Computed values

Formula	Case	Theory	Remark	Result
Ag substituting for Cu at the Σ5 (310)[001] symmetric tilt grain boundary in θ-CuAl2	GB solute coverage = 1.1 atoms nm⁻²	r2SCAN meta-GGA	may include another fault beside the boundary	nearest-neighbor Ag-Cu distance (shortest) 2.46 angstrom; nearest-neighbor Ag-Al distance (shortest) 2.63 angstrom; net Bader charge of the Ag solute atom -2.05 e; GB expansion along the plane normal, referenced to the clean GB 0.05 angstrom
perovskite modification of LaLuO3	(110) epitaxial film at a biaxial misfit strain of 0%, P-1 phase, pseudocubic axes chosen so that a ≤ b	DFT-LDA	not checked against measurements	a-axis length 4.101 angstrom; b-axis length 4.106 angstrom; unit cell parameter c 4.104 angstrom; cell volume per formula unit 69.11 Å3; average bond angle at anions shared by neighboring octahedra 142.6 °; largest deviation of α, β or γ from 90° 0.8 °